First-principles data

baddeleyite-type HfO₂, pair made of O-site F and Hf-site Ba, charge 0, spin 1/2, on the O site with 3 Hf at a mean 2.08 Å, about C1 symmetry, nucleus: Hf with 8 O at 2.04 to 2.88 Å, 2.16 Å from the atom with the most spin by r2SCAN on HSE06 geometries (remark: this charge is never the stable one; the isotropic part lacks core polarization) => Hf-177 isotropic HFCC -9.96 MHz, dipolar ¹⁷⁷Hf hyperfine coupling constant T (A∥ = a_iso + 2T) -0.54 MHz